1. Ca1 Co4 Ge6 (space group I-42m): DFT-r2SCAN mean Bader basin volume (Ca) 12.3 Å³, mean Bader basin volume (Co) 12.4 Å³, mean Bader basin volume (Ge) 17.2 Å³